* CuAu-ordered CuInS2 (P-4m2): PBE0 calculated lowest direct bandgap 1.85 eV, mass per unit volume 4.69 g/cm³, energy relative to competing phases -80 meV atom⁻¹ [observed: CuInS2 (chalcopyrite, I-42d): band gap 1.5 eV, density 4.75 g/cm³]
* Al1 Os2 V1 (#225), neutral vacancy on the aluminum sublattice (v_Al), Al-rich: r2SCAN formation energy 4.02 eV
* orthorhombic perovskite scandium orthoaluminate, hydrogen in an interstitial position (H_i): SCAN change in the cell's net magnetic moment due to a single hydrogen interstitial 1 μB
* (100)-oriented Al2 Hf1 Ti1 surface (#139): r2SCAN γ_surf 1.68 J/m²